PET-OMat-S (machine-learned potential) predicts that Sc3In3Sb2Se4 [No. 2] (remark: without LO-TO splitting) has a highest optical phonon frequency at Γ of 231 cm^-1.